Calculated properties

We ran LAK on r2SCAN geometries on a Zn atom (bonded to 4 O; 2.61 Å from the defect) at interstitial H (charge -1; as H on metal; nearest metals Zn at 1.6 Å, Zn at 2.6 Å, Ga at 2.7 Å, Zn at 3.1 Å and In at 3.1 Å) in InGaZnO4 in a low-density amorphous state at 5.24 g/cm³ (remark: such values missed their lab check; a learned potential made the glass; usually not the lowest form at this charge; the sign means little, as η is near 1) and found that its ⁶⁷Zn quadrupolar coupling constant C_Q is 17.6 MHz.